Compound  System  Functional  Remark  Binding energy Eb of the hafnium 4f7/2 level with respect to the vacuum level of the surface without adsorbates (calibrated to one measured line) [eV]
amorphous HfO2 surface at a coverage of 6.7 F atoms per nm²  surface Hf atom (bonded to 5 O and F, and to F of the adsorbate; 3.2 Å below the adsorbate-free surface's top heavy atom; one of 2 alike) beside reacted XeF2 (split into Xe (with no bond to the surface) and 2 × F (on Hf)), coverage 0.84 per nm²  HSE06 ΔSCF on r2SCAN+rVV10 geometries  its lab check passed, but had no case like this; one small patch, and a learned potential made the glass; the surface is metastable, as it has a lower form; its calibration, in a metal, may not carry over; other products may be lower; less sure for a transition metal in a compound  22.32